Relaxed structures from a DFT study of these cases:
- C on O's site with added H near the interface of amorphous SiO2 on β-Ga2O3(-201)
- C on O's site near the interface of amorphous SiO2 on β-Ga2O3(-201)

They can include metastable forms and reference structures, such as a clean host or a free molecule. Learned potentials proposed many of the starting structures, and made any amorphous part.

A periodic cell (CGa60O155Si33, charge +3, net moment 1 μB), relaxed in r2SCAN:
249
Lattice="10.5862 0 0 0.3246 10.5813 0 0 0 27.0751" pbc="T T T"
Ga 7.997 0.571 0.32
Ga 4.101 6.785 0.27
Ga 10.267 2.88 0.58
Ga 1.765 4.74 0.656
O 9.771 1.105 0.818
O 8.054 9.373 0.849
O 3.509 5.141 0.885
O 5.813 7.139 0.889
O 9 6.553 1.031
O 2.054 0.333 1.202
O 1.397 3.039 1.171
Ga 6.378 8.813 1.222
O 10.784 8.875 1.222
O 3.037 7.969 1.342
O 6.948 1.61 1.381
O 6.291 4.47 1.446
O 4.099 2.363 1.451
O 9.079 3.849 1.542
O 5.132 10.08 1.462
O 0.845 5.942 1.683
Ga 0.153 0.063 2.222
Ga 7.447 3.217 2.237
Ga 4.558 4.062 2.191
Ga 9.045 8.412 2.194
Ga 5.31 1.183 2.265
Ga 6.574 6.096 2.32
Ga 3.519 9.583 2.345
Ga 2.468 2.071 2.391
Ga 1.48 7.527 2.377
Ga 9.7 5.439 2.495
O 7.201 7.98 2.935
O 9.53 10.014 3.21
O 0.788 1.476 3.321
O 1.715 9.279 3.292
O 3.48 0.708 3.419
O 5.78 2.849 3.403
O 3.003 3.631 3.447
O 7.967 5.32 3.427
O 5.099 5.642 3.428
O 10.053 7.266 3.389
O 6.33 0.101 3.612
O 8.511 2.279 3.635
O 4.509 8.534 3.659
O 10.692 4.38 3.751
O 2.299 6.532 3.79
Ga 8.03 0.575 4.051
Ga 10.223 2.661 4.136
Ga 1.835 4.802 4.18
Ga 4.033 6.862 4.218
Ga 6.187 9.022 4.176
Ga 3.385 0.916 5.24
Ga 5.585 3.053 5.18
Ga 7.768 5.197 5.246
Ga 9.952 7.266 5.231
Ga 1.561 9.368 5.157
O 7.917 0.639 5.949
O 5.051 1.402 5.856
O 7.257 3.542 5.85
O 9.431 5.637 5.928
O 1.014 7.754 5.88
O 3.202 9.83 5.853
O 10.088 2.781 6.037
O 6.586 6.374 6.041
O 8.751 8.427 6.011
O 6.026 9.128 6.03
O 0.415 10.55 5.999
O 2.228 2.105 6.059
O 1.667 4.9 6.08
O 3.844 7.012 6.091
O 4.485 4.165 6.177
Ga 8.344 2.392 6.932
Ga 9.422 9.985 6.945
Ga 6.115 0.282 6.957
Ga 0.698 1.499 7.037
Ga 2.833 3.641 7.057
Ga 10.491 4.517 7.067
Ga 5.037 5.795 7.063
Ga 2.069 6.65 7.058
Ga 7.21 7.872 7.058
Ga 4.223 8.787 7.07
O 9.522 1.148 8.012
O 6.799 1.818 7.964
O 7.635 9.642 8.006
O 1.066 3.302 8.141
O 3.256 5.401 8.095
O 5.442 7.566 8.086
O 2.689 8.176 8.143
O 4.886 10.313 8.119
O 8.936 3.89 8.17
O 0.527 6.04 8.16
O 10.356 8.944 8.316
O 1.692 0.481 8.372
O 3.806 2.589 8.377
O 6.048 4.752 8.364
O 8.177 6.796 8.416
Ga 5.549 3.015 8.462
Ga 9.912 7.239 8.807
Ga 1.486 9.372 8.828
Ga 7.761 5.071 8.9
Ga 3.391 0.887 8.966
Ga 9.326 1.447 9.834
Ga 7.512 9.841 9.803
Ga 3.089 5.554 9.91
Ga 5.216 7.799 9.902
Ga 0.905 3.453 9.984
O 6.054 0.735 10.342
O 4.777 6.065 10.436
O 5.796 2.933 10.452
O 6.912 8.261 10.495
O 9.085 10.394 10.499
O 0.383 1.806 10.598
O 2.588 3.911 10.609
O 2.001 6.808 10.728
O 9.754 7.326 10.711
O 1.269 9.478 10.704
O 3.185 1.147 10.847
O 4.159 9.005 10.774
O 7.541 5.087 10.873
C 6.29 1.846 10.951
O 10.329 4.607 10.98
Ga 7.965 7.144 11.619
Ga 10.17 9.231 11.594
Ga 5.713 5.131 11.731
Ga 0.507 6.224 11.682
Ga 2.612 8.364 11.748
Ga 1.373 0.698 11.865
Ga 3.393 2.805 11.997
Ga 8.807 4.259 12.085
Ga 4.445 10.447 12.141
O 8.643 8.695 12.529
O 6.37 6.582 12.639
O 10.33 0.163 12.703
O 4.279 4.384 12.714
O 0.699 7.877 12.827
O 2.775 9.988 12.769
O 4.593 1.571 12.943
Ga 6.372 1.944 12.921
O 1.851 2.295 12.945
O 1.467 5.149 12.971
O 8.928 5.973 13.005
O 3.644 7.254 12.966
O 5.688 9.448 13.191
O 9.627 3.009 13.295
O 6.971 3.659 13.408
Ga 3.131 5.651 13.609
O 7.518 0.696 13.692
Ga 9.297 1.222 13.679
Ga 0.801 3.58 13.712
Ga 5.316 7.691 13.735
Ga 7.459 9.458 13.654
Si 8.426 6.626 14.496
Si 0.584 7.923 14.468
O 7.345 7.851 14.591
O 1.659 6.869 15.046
O 0.894 9.423 14.956
Si 7.028 3.951 15.065
O 9.778 7.324 15.054
O 7.857 5.319 15.288
O 0.664 4.241 15.4
O 4.765 7.287 15.402
O 9.411 0.607 15.569
O 5.518 4.045 15.625
O 3.123 5.133 15.591
O 7.706 2.602 15.669
Si 1.478 5.509 15.946
Si 0.619 10.464 16.152
O 1.279 1.137 16.343
O 3.257 2.814 16.443
Si 8.17 1.303 16.521
Si 4.151 4.142 16.48
Si 4.845 8.075 16.782
O 6.97 0.303 16.885
O 3.922 9.434 16.855
O 6.395 8.49 17.099
Si 2.198 2.026 17.383
O 0.96 5.928 17.378
O 0.473 9.583 17.46
O 9.02 1.689 17.803
O 4.382 4.641 17.986
O 4.263 7.194 18.019
Si 6.801 9.751 18.019
O 8.183 4.122 18.182
O 3.14 1.113 18.288
Si 3.855 10.143 18.336
O 1.316 2.966 18.35
O 6.482 6.082 18.744
O 9.16 6.423 18.705
Si 0.194 6.277 18.785
O 5.421 10.105 18.836
Si 8.526 2.736 18.944
Si 4.871 5.958 18.859
Si 0.995 9.236 18.981
O 8.049 9.468 18.997
Si 7.917 5.451 19.096
O 2.583 9.499 19.13
O 0.776 7.677 19.281
O 7.123 2.199 19.542
Si 0.689 3.463 19.787
O 0.589 5.076 19.769
O 9.78 2.848 19.941
O 10.55 10.123 19.863
Si 9.003 9.775 20.292
O 4.332 5.968 20.37
O 7.883 4.957 20.626
Si 6.914 1.567 21.041
O 8.022 0.406 21.104
O 1.547 3.044 21.055
O 5.415 0.999 21.189
O 9.132 8.519 21.297
O 3.288 10.362 21.721
Si 7.297 4.353 22.028
Si 4.405 5.626 21.982
O 7.333 2.733 22.069
Si 4.155 0.832 22.196
O 5.738 4.734 22.174
O 3.562 2.298 22.446
Si 2.366 3.36 22.42
O 3.047 4.824 22.369
O 0.906 8.817 22.526
Si 9.851 8.647 22.759
Si 2.172 9.814 22.832
O 4.54 6.915 22.951
O 8.277 4.932 23.157
O 1.194 0.6 23.367
O 9.274 10.001 23.454
O 4.746 0.337 23.611
O 9.363 7.339 23.576
O 1.384 3.152 23.719
O 3.102 9.198 23.996
Si 8.286 6.233 24.118
O 6.761 6.693 24.235
Si 0.855 1.772 24.398
Si 5.228 7.146 24.438
O 9.856 1.628 24.702
Si 4.428 9.886 24.661
Si 8.971 0.239 24.845
O 5.458 8.695 24.917
O 7.639 0.681 25.617
O 8.722 5.796 25.596
O 4.289 6.494 25.569
O 1.547 1.511 25.865
O 9.935 9.706 25.869
O 3.713 0.06 26.045
O 0.268 7.224 26.277
O 1.819 9.408 26.289
Si 2.22 0.235 26.628
Si 0.393 8.785 26.638
O 0.141 4.622 26.677
Si 9.812 6.042 26.729

A periodic cell (CGa60O155Si33, charge +1, net moment 1 μB), relaxed in r2SCAN:
249
Lattice="10.5862 0 0 0.3246 10.5813 0 0 0 27.0751" pbc="T T T"
Ga 4.095 6.824 0.307
Ga 7.992 0.588 0.354
Ga 10.26 2.89 0.623
Ga 1.762 4.754 0.682
O 9.776 1.109 0.824
O 3.511 5.156 0.856
O 5.819 7.164 0.899
O 8.048 9.386 0.867
O 8.983 6.554 1.039
O 1.412 3.031 1.138
O 2.057 0.332 1.216
O 10.773 8.887 1.241
Ga 6.377 8.832 1.296
O 6.934 1.631 1.392
O 3.027 7.993 1.369
O 4.103 2.37 1.462
O 6.286 4.473 1.45
O 5.127 10.098 1.496
O 9.062 3.865 1.551
O 0.832 5.972 1.676
Ga 4.553 4.075 2.206
Ga 9.039 8.436 2.23
Ga 0.152 0.071 2.255
Ga 5.307 1.2 2.311
Ga 7.438 3.229 2.277
Ga 6.573 6.1 2.326
Ga 2.468 2.083 2.402
Ga 1.472 7.541 2.416
Ga 3.521 9.597 2.397
Ga 9.689 5.456 2.522
O 7.204 7.99 2.959
O 9.524 10.034 3.231
O 0.786 1.503 3.311
O 1.708 9.3 3.317
O 3.483 0.724 3.44
O 5.774 2.859 3.43
O 2.985 3.66 3.41
O 7.952 5.314 3.435
O 5.082 5.662 3.402
O 10.048 7.28 3.399
O 6.352 0.091 3.619
O 8.524 2.27 3.63
O 10.708 4.374 3.723
O 4.532 8.528 3.665
O 2.312 6.53 3.783
Ga 8.033 0.586 4.12
Ga 10.223 2.67 4.171
Ga 1.837 4.81 4.21
Ga 6.195 9.029 4.232
Ga 4.037 6.865 4.253
Ga 5.577 3.061 5.228
Ga 1.543 9.397 5.204
Ga 3.39 0.916 5.279
Ga 7.757 5.208 5.272
Ga 9.931 7.309 5.26
O 7.261 3.538 5.842
O 3.212 9.818 5.844
O 5.069 1.392 5.855
O 9.441 5.648 5.88
O 1.016 7.759 5.859
O 0.056 0.003 6.005
O 7.895 0.674 6
O 2.22 2.12 6.03
O 10.08 2.797 6.043
O 6.568 6.393 6.031
O 8.723 8.479 6.001
O 4.43 4.223 6.089
O 1.665 4.91 6.08
O 3.835 7.021 6.105
O 6.012 9.139 6.065
Ga 6.097 0.31 7.042
Ga 8.321 2.423 7.005
Ga 9.392 10.027 7.018
Ga 0.684 1.528 7.063
Ga 2.85 3.645 7.059
Ga 10.486 4.537 7.071
Ga 5.019 5.787 7.08
Ga 2.063 6.656 7.081
Ga 7.192 7.899 7.086
Ga 4.212 8.784 7.119
O 9.506 1.201 8.061
O 6.777 1.834 8.053
O 1.095 3.294 8.105
O 8.917 3.958 8.106
O 3.253 5.402 8.121
O 0.513 6.065 8.112
O 5.431 7.535 8.109
O 2.663 8.185 8.126
O 7.612 9.654 8.057
O 4.87 10.32 8.116
O 1.718 0.465 8.307
O 3.841 2.57 8.329
O 6.042 4.713 8.316
O 8.194 6.809 8.347
O 10.363 8.946 8.285
Ga 5.554 3.004 8.719
Ga 9.915 7.25 8.811
Ga 1.478 9.39 8.839
Ga 7.728 5.117 8.871
Ga 3.387 0.895 8.976
Ga 9.293 1.52 9.928
Ga 7.449 9.848 9.895
Ga 1.051 3.358 9.963
Ga 3.125 5.525 9.972
Ga 5.269 7.667 9.966
O 0.503 1.698 10.514
O 4.847 5.928 10.482
O 6.968 8.159 10.475
O 9.088 10.406 10.453
O 5.909 0.565 10.582
O 5.674 2.899 10.621
O 2.701 3.837 10.59
O 9.771 7.313 10.679
O 4.164 8.9 10.726
O 1.268 9.43 10.685
O 3.19 1.109 10.825
O 10.463 4.561 10.823
O 7.63 5.025 10.803
O 1.992 6.743 10.77
C 6.419 1.771 11.054
Ga 8.914 3.566 11.255
Ga 8.008 7.032 11.647
Ga 10.16 9.229 11.558
Ga 0.408 6.185 11.717
Ga 2.614 8.323 11.741
Ga 5.812 4.917 11.8
Ga 1.409 0.671 11.873
Ga 3.444 2.741 12.028
Ga 4.528 10.409 12.018
O 8.617 8.725 12.455
O 6.389 6.465 12.635
O 10.338 0.137 12.685
O 2.834 9.959 12.708
O 4.244 4.339 12.761
O 0.704 7.9 12.821
O 1.822 2.297 12.915
O 4.533 1.489 13.013
Ga 6.312 1.892 12.988
O 1.42 5.135 12.957
O 9.053 6.102 12.977
O 3.647 7.223 12.979
O 5.688 9.375 13.144
O 9.559 2.963 13.15
O 6.774 3.645 13.441
Ga 3.105 5.605 13.534
Ga 9.265 1.208 13.605
Ga 0.687 3.568 13.616
Ga 7.45 9.435 13.616
Ga 5.351 7.616 13.701
O 7.499 0.664 13.797
Si 8.485 6.643 14.431
Si 0.583 7.947 14.454
O 7.349 7.833 14.553
Si 7.009 3.994 15.032
O 1.63 6.861 15.03
O 0.949 9.44 14.955
O 9.772 7.412 15.094
O 7.895 5.33 15.224
O 0.634 4.207 15.343
O 4.789 7.292 15.402
O 9.438 0.634 15.553
O 3.092 5.126 15.593
O 7.703 2.643 15.656
O 5.552 4.132 15.741
Si 1.439 5.48 15.884
Si 0.632 10.493 16.119
O 1.302 1.155 16.347
Si 8.174 1.33 16.462
O 3.297 2.824 16.488
Si 4.139 4.189 16.496
Si 4.869 8.102 16.755
O 3.954 9.472 16.831
O 6.981 0.33 16.877
O 6.417 8.51 17.105
O 0.905 5.885 17.328
Si 2.209 2.041 17.386
O 0.472 9.629 17.445
O 8.998 1.708 17.777
O 4.305 4.698 18.02
O 4.271 7.261 18.023
Si 6.815 9.786 18.001
O 8.142 4.138 18.177
O 3.12 1.117 18.321
Si 3.867 10.154 18.317
O 1.315 2.973 18.36
Si 10.751 6.28 18.721
O 9.129 6.444 18.683
O 6.453 6.099 18.76
O 5.434 10.138 18.827
Si 8.495 2.743 18.91
Si 4.838 6.006 18.855
Si 1.01 9.238 18.937
O 8.054 9.508 19.006
Si 7.892 5.471 19.081
O 2.601 9.479 19.106
O 0.768 7.676 19.212
O 7.102 2.204 19.543
O 0.548 5.099 19.738
Si 0.65 3.489 19.764
O 9.745 2.865 19.913
O 10.585 10.112 19.863
Si 9.031 9.8 20.281
O 4.312 6.028 20.376
O 7.883 4.987 20.62
Si 6.942 1.571 21.043
O 8.095 0.454 21.1
O 1.461 3.1 21.074
O 5.475 0.931 21.241
O 9.13 8.552 21.305
O 3.315 10.335 21.718
Si 7.295 4.377 22.012
Si 4.4 5.652 21.971
O 7.325 2.757 22.065
Si 4.154 0.845 22.175
O 5.734 4.76 22.157
O 3.567 2.33 22.264
Si 2.364 3.379 22.384
O 3.046 4.843 22.364
O 0.906 8.818 22.54
Si 9.846 8.669 22.767
Si 2.179 9.815 22.825
O 4.535 6.93 22.953
O 8.272 4.95 23.15
O 1.204 0.618 23.315
O 9.284 10.025 23.472
O 9.342 7.362 23.579
O 4.639 0.475 23.668
O 1.457 3.139 23.732
O 3.095 9.219 24.011
Si 8.282 6.24 24.127
O 6.75 6.674 24.258
Si 0.906 1.759 24.398
Si 5.234 7.192 24.426
O 9.909 1.628 24.72
Si 4.426 9.915 24.661
O 5.521 8.762 24.773
Si 8.997 0.256 24.87
O 7.671 0.718 25.637
O 8.731 5.798 25.596
O 4.283 6.626 25.586
O 1.627 1.466 25.835
O 9.94 9.706 25.879
O 4.069 10.557 26.104
O 0.252 7.231 26.286
O 1.817 9.392 26.306
Si 2.244 0.2 26.657
O 10.722 4.629 26.693
Si 0.386 8.785 26.664
Si 9.806 6.043 26.752

A periodic cell (CGa60O155Si33, charge +4), relaxed in r2SCAN:
249
Lattice="10.5862 0 0 0.3246 10.5813 0 0 0 27.0751" pbc="T T T"
Ga 8.025 0.536 0.294
Ga 4.114 6.769 0.266
Ga 10.304 2.856 0.546
Ga 1.783 4.726 0.64
O 9.784 1.093 0.822
O 8.069 9.347 0.843
O 3.524 5.126 0.898
O 5.818 7.109 0.912
O 9.02 6.534 1.031
O 2.06 0.329 1.21
O 1.409 3.044 1.21
Ga 6.394 8.783 1.193
O 10.797 8.864 1.219
O 6.97 1.58 1.35
O 3.048 7.95 1.331
O 4.101 2.339 1.429
O 6.319 4.461 1.429
O 5.142 10.047 1.442
O 9.118 3.825 1.53
O 0.864 5.923 1.67
Ga 4.58 4.037 2.143
Ga 0.166 0.05 2.215
Ga 5.326 1.15 2.206
Ga 7.483 3.19 2.176
Ga 9.065 8.388 2.183
Ga 6.6 6.074 2.33
Ga 3.528 9.558 2.33
Ga 2.483 2.049 2.397
Ga 1.495 7.504 2.366
Ga 9.727 5.416 2.482
O 7.22 7.962 2.936
O 9.541 9.997 3.201
O 0.8 1.456 3.335
O 5.806 2.815 3.325
O 1.74 9.254 3.279
O 3.498 0.688 3.42
O 7.995 5.302 3.434
O 10.085 7.244 3.375
O 3.063 3.586 3.494
O 5.143 5.585 3.469
O 6.326 0.101 3.607
O 8.506 2.277 3.634
O 4.519 8.509 3.654
O 10.715 4.367 3.758
O 2.332 6.491 3.769
Ga 8.037 0.561 4.023
Ga 10.225 2.649 4.119
Ga 1.864 4.766 4.175
Ga 4.06 6.832 4.203
Ga 6.199 9.012 4.153
Ga 5.597 3.036 5.058
Ga 1.594 9.338 5.134
Ga 3.397 0.916 5.233
Ga 7.776 5.175 5.245
Ga 9.98 7.227 5.209
O 1.049 7.716 5.846
O 7.924 0.616 5.931
O 5.062 1.432 5.879
O 7.225 3.523 5.868
O 9.437 5.614 5.937
O 3.22 9.828 5.857
O 0.436 10.527 5.942
O 10.083 2.768 6.037
O 8.762 8.394 5.954
O 6.035 9.118 6.018
O 2.251 2.092 6.095
O 1.692 4.874 6.084
O 6.598 6.338 6.069
O 3.866 6.976 6.085
O 4.598 4.047 6.321
Ga 6.148 0.253 6.949
Ga 8.353 2.359 6.933
Ga 9.459 9.932 6.879
Ga 0.701 1.455 7.002
Ga 2.077 6.636 7.043
Ga 7.25 7.848 7.03
Ga 2.761 3.63 7.142
Ga 10.468 4.497 7.083
Ga 5.052 5.843 7.13
Ga 4.246 8.791 7.056
Ga 5.484 3.087 7.832
O 9.537 1.094 7.95
O 6.771 1.822 7.958
O 7.676 9.604 7.962
O 3.26 5.394 8.089
O 5.464 7.582 8.075
O 2.736 8.151 8.148
O 4.917 10.326 8.139
O 1.032 3.283 8.158
O 8.911 3.869 8.211
O 0.548 5.998 8.183
O 10.449 8.844 8.185
O 1.687 0.46 8.364
O 3.831 2.627 8.449
O 8.196 6.779 8.419
O 6.013 4.732 8.452
Ga 9.934 7.21 8.832
Ga 1.513 9.337 8.837
Ga 3.388 0.911 8.944
Ga 7.73 5.066 8.95
Ga 9.386 1.186 9.761
Ga 7.661 9.669 9.767
Ga 3.026 5.586 9.895
Ga 5.192 7.857 9.874
Ga 0.785 3.468 9.997
O 9.358 10.027 10.261
O 4.698 6.149 10.424
O 6.897 8.212 10.494
O 6.684 0.726 10.597
C 7.596 1.618 10.594
O 0.293 1.808 10.597
O 2.484 3.953 10.587
O 9.749 7.271 10.744
O 1.329 9.467 10.719
O 3.131 1.176 10.814
O 1.96 6.823 10.751
O 4.175 9.062 10.776
O 7.44 5.194 10.937
O 10.21 4.571 11.046
O 7.431 2.588 11.432
Ga 0.476 6.185 11.699
Ga 7.948 7.143 11.671
Ga 10.226 9.151 11.66
Ga 5.608 5.352 11.793
Ga 2.632 8.393 11.754
Ga 1.353 0.71 11.856
Ga 3.329 2.874 11.928
Ga 4.446 10.511 12.099
Ga 8.661 4.26 12.187
O 8.595 8.752 12.504
O 10.286 0.186 12.674
O 4.698 1.696 12.669
O 4.237 4.444 12.691
O 6.319 6.717 12.717
O 2.792 10.042 12.775
O 1.837 2.321 12.924
O 0.667 7.891 12.859
Ga 6.37 2.13 13.028
O 1.449 5.156 12.981
O 3.624 7.295 12.989
O 8.85 6.009 13.088
O 5.644 9.552 13.233
O 9.605 3.023 13.345
O 7.49 0.783 13.645
O 6.958 3.802 13.568
Ga 7.43 9.531 13.64
Ga 9.296 1.238 13.716
Ga 0.774 3.589 13.726
Ga 3.078 5.714 13.675
Ga 5.262 7.81 13.809
Si 0.562 7.957 14.504
Si 8.383 6.706 14.577
O 7.329 7.958 14.639
O 1.63 6.87 15.045
O 0.888 9.461 14.969
O 9.755 7.389 15.101
Si 7.027 4.043 15.225
O 0.649 4.25 15.415
O 7.833 5.427 15.432
O 4.712 7.334 15.445
O 9.377 0.623 15.587
O 3.096 5.162 15.634
O 7.69 2.649 15.745
O 5.504 4.099 15.746
Si 1.441 5.522 15.98
Si 0.599 10.49 16.179
O 1.246 1.173 16.36
O 3.231 2.836 16.465
Si 8.154 1.331 16.572
Si 4.108 4.172 16.552
Si 4.805 8.108 16.838
O 6.947 0.333 16.917
O 3.88 9.463 16.9
O 6.356 8.518 17.137
Si 2.165 2.056 17.41
O 0.902 5.964 17.391
O 0.459 9.602 17.479
O 9.029 1.697 17.841
O 4.29 4.665 18.062
O 4.23 7.217 18.065
Si 6.77 9.781 18.052
O 8.184 4.131 18.209
O 3.102 1.145 18.321
O 1.29 3.008 18.367
Si 3.821 10.177 18.382
O 6.443 6.065 18.744
O 9.121 6.447 18.738
Si 10.74 6.305 18.816
Si 4.833 5.979 18.909
O 5.391 10.142 18.867
Si 8.531 2.75 18.982
Si 0.966 9.263 19.011
O 8.02 9.487 19.021
Si 7.885 5.46 19.118
O 2.552 9.53 19.174
O 0.746 7.704 19.302
O 7.127 2.206 19.565
Si 0.683 3.496 19.819
O 0.568 5.107 19.793
O 10.514 10.153 19.88
O 9.78 2.869 19.984
Si 8.973 9.785 20.318
O 4.321 6.002 20.424
O 7.845 4.968 20.646
O 7.98 0.4 21.143
Si 6.896 1.581 21.064
O 1.566 3.078 21.07
O 5.383 1.046 21.194
O 9.128 8.516 21.301
O 3.275 10.391 21.737
Si 4.397 5.646 22.031
O 7.322 2.743 22.093
Si 7.277 4.361 22.054
Si 4.146 0.852 22.22
O 5.721 4.742 22.221
O 3.04 4.844 22.423
O 3.545 2.307 22.518
Si 2.36 3.38 22.455
O 0.915 8.824 22.519
Si 9.865 8.64 22.755
Si 2.173 9.823 22.846
O 4.55 6.942 22.987
O 8.267 4.942 23.171
O 1.192 0.595 23.417
O 9.286 9.993 23.449
O 4.769 0.312 23.607
O 9.393 7.333 23.581
O 1.353 3.165 23.735
O 3.109 9.198 24.003
Si 8.3 6.246 24.124
O 6.789 6.75 24.254
Si 0.831 1.785 24.414
Si 5.244 7.158 24.467
O 9.83 1.632 24.708
Si 4.425 9.896 24.674
Si 8.965 0.23 24.833
O 5.429 8.698 25.004
O 7.626 0.651 25.605
O 8.735 5.791 25.599
O 4.32 6.452 25.58
O 1.495 1.543 25.906
O 9.935 9.706 25.874
O 3.692 0.119 26.028
O 0.286 7.219 26.276
O 1.822 9.423 26.29
Si 2.206 0.259 26.629
Si 0.401 8.783 26.63
O 0.167 4.607 26.662
Si 9.834 6.032 26.721
